Relaxed structures from a DFT study of atomic Cl adsorbed on Si-terminated PtSi(011) (axes b < a < c) precovered with 4.4 PF3 per nm²

They can include metastable forms and reference structures, such as a clean host or a free molecule. Learned potentials proposed many of the starting structures, and made any amorphous part.

A slab (ClF21P7Pt48Si48), relaxed in rev-vdW-DF2 with the first 48 atoms held:
125
Lattice="13.2958 0 0 -5.9615 11.8844 0 0 0 25" pbc="T T F"
Si 6.135 1.099 6
Si 12.101 1.52 6
Si 1.321 4.07 6
Si 7.286 4.491 6
Si -3.494 7.041 6
Si 2.472 7.462 6
Si 4.988 10.012 6
Si -2.342 10.433 6
Pt 3.877 0.831 6.859
Pt 8.06 2.352 6.859
Pt -0.938 3.802 6.859
Pt 3.245 5.323 6.859
Pt 7.544 6.773 6.859
Pt -1.569 8.294 6.859
Pt 2.729 9.744 6.859
Pt 6.912 11.265 6.859
Pt 10.164 0.376 7.21
Pt 1.167 1.826 7.21
Pt 5.35 3.347 7.21
Pt 9.648 4.797 7.21
Pt 0.535 6.318 7.21
Pt 4.834 7.768 7.21
Pt -4.279 9.289 7.21
Pt 0.019 10.739 7.21
Si 7.906 0.108 8.069
Si 10.422 2.658 8.069
Si 3.091 3.079 8.069
Si 5.607 5.629 8.069
Si -1.723 6.051 8.069
Si 0.793 8.601 8.069
Si 6.758 9.022 8.069
Si -4.021 11.572 8.069
Si 4.608 0.151 9.099
Si 7.124 2.701 9.099
Si -0.206 3.122 9.099
Si 2.31 5.672 9.099
Si 8.275 6.093 9.099
Si -2.505 8.643 9.099
Si 3.461 9.065 9.099
Si 5.977 11.615 9.099
Pt 0.567 0.984 9.958
Pt 4.866 2.433 9.958
Pt 9.049 3.955 9.958
Pt 0.051 5.405 9.958
Pt 4.234 6.926 9.958
Pt 8.533 8.376 9.958
Pt -0.58 9.897 9.958
Pt 3.719 11.347 9.958
Pt 6.957 0.487 10.251
Pt 11.178 1.943 10.251
Pt 2.151 3.479 10.32
Pt 6.33 4.935 10.282
Pt -2.66 6.423 10.3
Pt 1.527 7.9 10.255
Pt 5.812 9.425 10.289
Pt -3.301 10.867 10.287
Si 2.868 1.299 11.028
Si 6.564 7.253 11.036
Si 1.735 10.202 11.031
Si 8.96 1.62 11.113
Si -1.903 4.252 11.083
Si -0.709 7.598 11.25
Si 4.091 4.667 11.268
Si 7.763 10.558 11.284
Si 5.599 1.647 12.221
Si 8.085 4.103 12.248
Si 0.822 4.565 12.244
Si -0.39 1.152 12.292
Si 3.3 7.09 12.303
Si 9.296 7.539 12.264
Si -1.578 10.045 12.289
Si 4.439 10.526 12.262
Pt 5.307 8.368 12.932
Pt 0.397 11.324 12.893
Pt 10.595 0.885 13.036
Pt 1.616 2.386 13.045
Pt 10.139 5.357 13.002
Pt 7.364 6.253 13.034
Pt 0.933 6.849 12.986
Pt 3.638 0.366 13.092
Pt 5.723 3.922 13.062
Pt 2.502 9.261 13.052
Pt -3.902 9.8 13.081
Pt -1.125 3.326 13.171
Pt 7.892 1.85 13.251
Pt -1.67 7.891 13.616
Pt 3.127 4.992 13.732
Pt 6.809 10.873 13.679
Si 3.885 2.653 13.95
Si 9.879 3.091 13.937
Si -0.851 5.542 14.141
Si 1.533 0.189 14.215
Si 7.421 8.449 14.192
Si 0.413 9.223 14.223
Si 2.482 11.483 14.189
Si 5.272 6.27 14.25
P 2.399 5.308 15.84
P -2.305 7.988 15.791
P 6.02 11.275 15.768
P 4.652 2.171 16.197
P 9.656 3.478 16.179
F -3.493 7.062 16.245
P 6.294 7.323 16.217
P 1.36 10.44 16.192
F 4.579 10.81 16.173
Cl 1.762 0.584 16.281
F 11.9 0.878 16.278
F 1.777 6.663 16.319
F 5.012 0.674 16.412
F 1.333 4.315 16.428
F -2.774 9.335 16.438
F 6.024 2.847 16.51
F 8.499 4.412 16.634
F 5.037 8.071 16.849
F 2.35 9.38 16.827
F -1.258 7.547 16.876
F 10.856 4.11 16.953
F 3.485 5.166 16.976
F 6.78 10.655 16.991
F 9.37 2.221 17.054
F 6.287 5.949 17.06
F 0.078 10.123 17.129
F 1.756 11.694 17.145
F 7.36 7.964 17.253
F 3.902 2.482 17.533

A slab (ClF21P7Pt48Si48), relaxed in rev-vdW-DF2 with the first 48 atoms held:
125
Lattice="13.2958 0 0 -5.9615 11.8844 0 0 0 25" pbc="T T F"
Si 6.135 1.099 6
Si 12.101 1.52 6
Si 1.321 4.07 6
Si 7.286 4.491 6
Si -3.494 7.041 6
Si 2.472 7.462 6
Si 4.988 10.012 6
Si -2.342 10.433 6
Pt 3.877 0.831 6.859
Pt 8.06 2.352 6.859
Pt -0.938 3.802 6.859
Pt 3.245 5.323 6.859
Pt 7.544 6.773 6.859
Pt -1.569 8.294 6.859
Pt 2.729 9.744 6.859
Pt 6.912 11.265 6.859
Pt 10.164 0.376 7.21
Pt 1.167 1.826 7.21
Pt 5.35 3.347 7.21
Pt 9.648 4.797 7.21
Pt 0.535 6.318 7.21
Pt 4.834 7.768 7.21
Pt -4.279 9.289 7.21
Pt 0.019 10.739 7.21
Si 7.906 0.108 8.069
Si 10.422 2.658 8.069
Si 3.091 3.079 8.069
Si 5.607 5.629 8.069
Si -1.723 6.051 8.069
Si 0.793 8.601 8.069
Si 6.758 9.022 8.069
Si -4.021 11.572 8.069
Si 4.608 0.151 9.099
Si 7.124 2.701 9.099
Si -0.206 3.122 9.099
Si 2.31 5.672 9.099
Si 8.275 6.093 9.099
Si -2.505 8.643 9.099
Si 3.461 9.065 9.099
Si 5.977 11.615 9.099
Pt 0.567 0.984 9.958
Pt 4.866 2.433 9.958
Pt 9.049 3.955 9.958
Pt 0.051 5.405 9.958
Pt 4.234 6.926 9.958
Pt 8.533 8.376 9.958
Pt -0.58 9.897 9.958
Pt 3.719 11.347 9.958
Pt 6.965 0.508 10.32
Pt 11.144 1.963 10.282
Pt 2.155 3.451 10.3
Pt 6.341 4.929 10.254
Pt -2.67 6.454 10.289
Pt 1.514 7.896 10.287
Pt 5.81 9.4 10.251
Pt -3.265 10.856 10.251
Si -1.917 4.282 11.035
Si 6.549 7.231 11.031
Si 1.721 10.212 11.028
Si 2.911 1.28 11.083
Si 7.812 10.533 11.112
Si 4.106 4.627 11.25
Si 8.906 1.696 11.269
Si -0.719 7.587 11.283
Si -0.398 1.131 12.248
Si 5.637 1.595 12.243
Si 4.451 10.561 12.222
Si 8.114 4.119 12.303
Si 0.815 4.568 12.263
Si 3.236 7.074 12.289
Si 9.254 7.556 12.262
Si -1.536 10.066 12.291
Pt 10.122 5.398 12.932
Pt 5.212 8.353 12.893
Pt 1.657 2.385 13.001
Pt -1.118 3.281 13.034
Pt 5.748 3.879 12.986
Pt -3.847 9.799 13.035
Pt 0.469 11.301 13.045
Pt 10.537 0.95 13.063
Pt 7.317 6.291 13.052
Pt 0.912 6.83 13.081
Pt 2.491 9.281 13.092
Pt 3.691 0.356 13.172
Pt 6.745 10.762 13.25
Pt 3.144 4.92 13.616
Pt 7.941 2.022 13.731
Pt -1.672 7.904 13.678
Si 1.398 0.119 13.936
Si 2.738 11.567 13.952
Si 3.964 2.571 14.14
Si -1.06 5.48 14.188
Si 5.228 6.252 14.223
Si 7.296 8.512 14.19
Si 0.386 9.103 14.214
Si 10.086 3.3 14.251
P 7.212 2.34 15.839
P 2.509 5.014 15.79
P -2.46 8.308 15.767
P 1.171 0.502 16.178
F 1.322 4.086 16.243
P -2.188 4.361 16.214
P 6.168 7.474 16.19
F -3.901 7.845 16.174
P 3.493 11.085 16.205
F 6.595 3.697 16.318
Cl 0.615 9.497 16.281
F -2.541 9.797 16.273
F 6.143 1.351 16.427
F 2.038 6.359 16.44
F 3.858 9.589 16.417
F 4.866 11.762 16.518
F 0.003 1.423 16.635
F 9.849 5.106 16.847
F 7.16 6.419 16.831
F 3.557 4.572 16.875
F 2.364 1.145 16.952
F 8.298 2.195 16.975
F -1.701 7.69 16.992
F 11.108 2.989 17.058
F 4.885 7.154 17.124
F 6.556 8.732 17.139
F -5.063 11.126 17.052
F -1.122 5.008 17.248
F 2.745 11.394 17.543

A slab (ClF21P7Pt48Si48), relaxed in rev-vdW-DF2 with the first 48 atoms held:
125
Lattice="13.2958 0 0 -5.9615 11.8844 0 0 0 25" pbc="T T F"
Si 6.135 1.099 6
Si 12.101 1.52 6
Si 1.321 4.07 6
Si 7.286 4.491 6
Si -3.494 7.041 6
Si 2.472 7.462 6
Si 4.988 10.012 6
Si -2.342 10.433 6
Pt 3.877 0.831 6.859
Pt 8.06 2.352 6.859
Pt -0.938 3.802 6.859
Pt 3.245 5.323 6.859
Pt 7.544 6.773 6.859
Pt -1.569 8.294 6.859
Pt 2.729 9.744 6.859
Pt 6.912 11.265 6.859
Pt 10.164 0.376 7.21
Pt 1.167 1.826 7.21
Pt 5.35 3.347 7.21
Pt 9.648 4.797 7.21
Pt 0.535 6.318 7.21
Pt 4.834 7.768 7.21
Pt -4.279 9.289 7.21
Pt 0.019 10.739 7.21
Si 7.906 0.108 8.069
Si 10.422 2.658 8.069
Si 3.091 3.079 8.069
Si 5.607 5.629 8.069
Si -1.723 6.051 8.069
Si 0.793 8.601 8.069
Si 6.758 9.022 8.069
Si -4.021 11.572 8.069
Si 4.608 0.151 9.099
Si 7.124 2.701 9.099
Si -0.206 3.122 9.099
Si 2.31 5.672 9.099
Si 8.275 6.093 9.099
Si -2.505 8.643 9.099
Si 3.461 9.065 9.099
Si 5.977 11.615 9.099
Pt 0.567 0.984 9.958
Pt 4.866 2.433 9.958
Pt 9.049 3.955 9.958
Pt 0.051 5.405 9.958
Pt 4.234 6.926 9.958
Pt 8.533 8.376 9.958
Pt -0.58 9.897 9.958
Pt 3.719 11.347 9.958
Pt 6.949 0.484 10.251
Pt 11.175 1.956 10.274
Pt 2.131 3.443 10.27
Pt 6.358 4.917 10.273
Pt 1.506 7.903 10.289
Pt 5.809 9.39 10.293
Pt -3.293 10.869 10.267
Pt -2.659 6.447 10.358
Si 2.867 1.283 11.039
Si 8.947 1.628 11.106
Si -1.932 4.271 11.063
Si 4.117 4.625 11.069
Si 6.576 7.235 11.084
Si 1.731 10.211 11.055
Si 7.758 10.567 11.229
Si -0.732 7.652 11.297
Si 5.58 1.653 12.241
Si 0.766 4.618 12.241
Si 3.245 7.146 12.239
Si -0.404 1.196 12.287
Si 8.109 4.163 12.271
Si 9.294 7.573 12.256
Si -1.554 10.073 12.309
Si 4.437 10.535 12.262
Pt 0.409 11.348 12.924
Pt 1.578 2.429 13.04
Pt 5.292 8.367 12.99
Pt -3.888 9.861 13.032
Pt 3.63 0.404 13.127
Pt 10.58 0.904 13.063
Pt 5.783 3.911 13.082
Pt 10.097 5.426 13.102
Pt 0.893 6.905 13.071
Pt 2.503 9.288 13.096
Pt 7.886 1.875 13.237
Pt -1.179 3.373 13.174
Pt 3.068 4.9 13.218
Pt 7.347 6.316 13.165
Pt 6.777 10.866 13.573
Pt -1.682 7.995 13.801
Si 5.058 6.12 13.934
Si 3.846 2.712 13.968
Si 9.851 3.103 13.978
Si -0.925 5.65 14.003
Si 1.472 0.242 14.159
Si 7.59 8.527 14.157
Si 2.526 11.53 14.191
Si 0.436 9.277 14.311
P 5.995 10.948 15.724
P -2.423 8.352 15.893
F 4.677 10.154 16.042
P 9.264 3.81 16.055
P 0.012 4.901 16.137
P 4.671 6.61 16.114
Cl 1.462 0.725 16.224
P 4.424 2.27 16.192
F 1.562 4.684 16.201
P 1.298 10.663 16.206
F 7.966 4.65 16.3
F 11.577 0.425 16.415
F -3.668 7.536 16.412
F -2.848 9.781 16.378
F 3.3 7.272 16.451
F 4.579 0.788 16.628
F 5.83 2.82 16.596
F -0.469 3.486 16.604
F 10.299 4.707 16.835
F 5.652 7.547 16.891
F 6.872 10.334 16.879
F 7.539 0.16 17.02
F 9.054 2.691 17.129
F 4.623 5.407 17.124
F -1.448 7.993 17.076
F 2.247 9.723 17.069
F -0.041 10.418 17.09
F 3.572 2.828 17.38
F -0.184 5.683 17.484

A slab (ClF21P7Pt48Si48), relaxed in rev-vdW-DF2 with the first 48 atoms held:
125
Lattice="13.2958 0 0 -5.9615 11.8844 0 0 0 25" pbc="T T F"
Si 6.135 1.099 6
Si 12.101 1.52 6
Si 1.321 4.07 6
Si 7.286 4.491 6
Si -3.494 7.041 6
Si 2.472 7.462 6
Si 4.988 10.012 6
Si -2.342 10.433 6
Pt 3.877 0.831 6.859
Pt 8.06 2.352 6.859
Pt -0.938 3.802 6.859
Pt 3.245 5.323 6.859
Pt 7.544 6.773 6.859
Pt -1.569 8.294 6.859
Pt 2.729 9.744 6.859
Pt 6.912 11.265 6.859
Pt 10.164 0.376 7.21
Pt 1.167 1.826 7.21
Pt 5.35 3.347 7.21
Pt 9.648 4.797 7.21
Pt 0.535 6.318 7.21
Pt 4.834 7.768 7.21
Pt -4.279 9.289 7.21
Pt 0.019 10.739 7.21
Si 7.906 0.108 8.069
Si 10.422 2.658 8.069
Si 3.091 3.079 8.069
Si 5.607 5.629 8.069
Si -1.723 6.051 8.069
Si 0.793 8.601 8.069
Si 6.758 9.022 8.069
Si -4.021 11.572 8.069
Si 4.608 0.151 9.099
Si 7.124 2.701 9.099
Si -0.206 3.122 9.099
Si 2.31 5.672 9.099
Si 8.275 6.093 9.099
Si -2.505 8.643 9.099
Si 3.461 9.065 9.099
Si 5.977 11.615 9.099
Pt 0.567 0.984 9.958
Pt 4.866 2.433 9.958
Pt 9.049 3.955 9.958
Pt 0.051 5.405 9.958
Pt 4.234 6.926 9.958
Pt 8.533 8.376 9.958
Pt -0.58 9.897 9.958
Pt 3.719 11.347 9.958
Pt -2.674 6.426 10.245
Pt 6.97 0.486 10.312
Pt 11.153 1.95 10.268
Pt 2.144 3.481 10.274
Pt 6.339 4.928 10.274
Pt 1.555 7.881 10.259
Pt 5.825 9.43 10.334
Pt -3.298 10.873 10.287
Si 2.899 1.306 11.03
Si -1.938 4.259 11.026
Si 1.756 10.194 11.027
Si 6.515 7.242 11.053
Si -0.667 7.561 11.091
Si 8.919 1.671 11.266
Si 4.101 4.622 11.259
Si 7.764 10.611 11.289
Si 0.784 4.587 12.245
Si 9.266 7.579 12.227
Si -1.541 10.031 12.249
Si -0.368 1.128 12.315
Si 5.645 1.58 12.251
Si 8.087 4.106 12.295
Si 3.325 7.089 12.302
Si 4.504 10.509 12.26
Pt 1.638 2.417 12.899
Pt 10.06 5.376 12.91
Pt 3.711 0.304 13.032
Pt 10.558 0.889 13.027
Pt -1.158 3.306 13.035
Pt 5.741 3.846 13.015
Pt 0.504 11.291 13.02
Pt 7.3 6.289 13.095
Pt 0.97 6.83 13.053
Pt 5.295 8.383 13.109
Pt 2.519 9.275 13.09
Pt -3.902 9.854 13.079
Pt -1.734 7.78 13.213
Pt 3.127 4.915 13.598
Pt 7.965 1.983 13.675
Pt 6.845 10.98 13.814
Si 7.541 8.608 13.934
Si 0.235 9.038 13.952
Si 2.737 11.532 14.049
Si 3.775 2.527 14.131
Si -1.084 5.542 14.141
Si 1.648 0.362 14.273
Si 10.084 3.298 14.265
Si 5.21 6.175 14.267
P 2.574 5.473 15.742
P 7.307 2.316 15.807
P 6.331 11.278 15.985
F 9.315 6.939 16.144
F 2.443 6.997 16.111
P 8.077 7.876 16.056
Cl 2.833 10.985 16.076
P 2.713 1.524 16.157
P -2.134 4.535 16.193
P -0.473 9.329 16.161
F 6.105 1.461 16.337
F 6.84 3.739 16.279
F 1.243 4.949 16.392
F -2.008 9.207 16.422
F 11.429 0.601 16.476
F 5.62 10.089 16.737
F -1.222 3.393 16.803
F 3.101 0.168 16.925
F 1.382 2.025 16.887
F 3.563 5.072 16.894
F 7.029 7.079 16.889
F 8.327 2.028 16.96
F -0.174 10.631 16.959
F 7.522 11.45 16.997
F -1.558 5.739 17.123
F 0.065 8.248 17.147
F 8.503 8.95 17.107
F 3.642 2.393 17.169
F 9.878 4.391 17.164

A slab (F21P7Pt48Si48), relaxed in rev-vdW-DF2 with the first 48 atoms held:
124
Lattice="13.2958 0 0 -5.9615 11.8844 0 0 0 25" pbc="T T F"
Si 6.135 1.099 6
Si 12.101 1.52 6
Si 1.321 4.07 6
Si 7.286 4.491 6
Si -3.494 7.041 6
Si 2.472 7.462 6
Si 4.988 10.012 6
Si -2.342 10.433 6
Pt 3.877 0.831 6.859
Pt 8.06 2.352 6.859
Pt -0.938 3.802 6.859
Pt 3.245 5.323 6.859
Pt 7.544 6.773 6.859
Pt -1.569 8.294 6.859
Pt 2.729 9.744 6.859
Pt 6.912 11.265 6.859
Pt 10.164 0.376 7.21
Pt 1.167 1.826 7.21
Pt 5.35 3.347 7.21
Pt 9.648 4.797 7.21
Pt 0.535 6.318 7.21
Pt 4.834 7.768 7.21
Pt -4.279 9.289 7.21
Pt 0.019 10.739 7.21
Si 7.906 0.108 8.069
Si 10.422 2.658 8.069
Si 3.091 3.079 8.069
Si 5.607 5.629 8.069
Si -1.723 6.051 8.069
Si 0.793 8.601 8.069
Si 6.758 9.022 8.069
Si -4.021 11.572 8.069
Si 4.608 0.151 9.099
Si 7.124 2.701 9.099
Si -0.206 3.122 9.099
Si 2.31 5.672 9.099
Si 8.275 6.093 9.099
Si -2.505 8.643 9.099
Si 3.461 9.065 9.099
Si 5.977 11.615 9.099
Pt 0.567 0.984 9.958
Pt 4.866 2.433 9.958
Pt 9.049 3.955 9.958
Pt 0.051 5.405 9.958
Pt 4.234 6.926 9.958
Pt 8.533 8.376 9.958
Pt -0.58 9.897 9.958
Pt 3.719 11.347 9.958
Pt 6.958 0.485 10.247
Pt 11.181 1.944 10.253
Pt 2.15 3.489 10.32
Pt 6.328 4.933 10.287
Pt -2.657 6.421 10.3
Pt 1.524 7.9 10.258
Pt 5.813 9.424 10.279
Pt -3.296 10.867 10.271
Si 2.845 1.303 11.037
Si 6.566 7.25 11.034
Si 1.736 10.202 11.036
Si 8.962 1.619 11.108
Si -1.901 4.251 11.079
Si 4.093 4.665 11.274
Si -0.71 7.601 11.256
Si 7.766 10.566 11.269
Si 5.607 1.645 12.227
Si 8.083 4.109 12.25
Si 0.827 4.582 12.245
Si -0.344 1.15 12.309
Si 3.296 7.095 12.296
Si 9.296 7.531 12.257
Si -1.556 10.046 12.291
Si 4.449 10.535 12.257
Pt 5.303 8.363 12.91
Pt 0.415 11.331 12.903
Pt 10.61 0.896 13.036
Pt 10.143 5.362 13.001
Pt 7.359 6.257 13.043
Pt 0.931 6.863 12.998
Pt -3.901 9.8 13.031
Pt 3.62 0.349 13.065
Pt 1.627 2.432 13.081
Pt 5.728 3.915 13.086
Pt 2.516 9.271 13.058
Pt 7.902 1.853 13.245
Pt -1.113 3.33 13.162
Pt -1.675 7.906 13.627
Pt 6.798 10.867 13.606
Pt 3.139 5.016 13.722
Si 3.874 2.653 13.926
Si 9.891 3.095 13.924
Si -0.862 5.553 14.132
Si 7.424 8.472 14.166
Si 0.433 9.234 14.238
Si 2.534 11.495 14.187
Si 1.569 0.238 14.319
Si 5.277 6.28 14.262
P 6.236 11.425 15.743
P 2.45 5.378 15.836
P -2.34 8.031 15.787
F 12.142 1.065 16.142
P 4.252 2.002 16.138
P 9.59 3.43 16.161
F -3.57 7.157 16.235
P 6.263 7.43 16.203
P 1.367 10.515 16.185
F 2.022 6.801 16.329
F 4.678 0.532 16.41
F 1.254 4.539 16.417
F -2.764 9.4 16.421
F 4.865 10.975 16.367
F 8.264 4.116 16.598
F 5.407 2.77 16.847
F 4.928 8.046 16.825
F 10.635 4.283 16.946
F -1.323 7.557 16.888
F 2.442 9.598 16.899
F 7.177 10.943 16.905
F 9.547 2.143 17.038
F 3.501 5.061 16.974
F 1.579 11.875 17.044
F 6.432 6.077 17.051
F 0.12 10.104 17.139
F 3.102 2.159 17.183
F 7.222 8.229 17.24
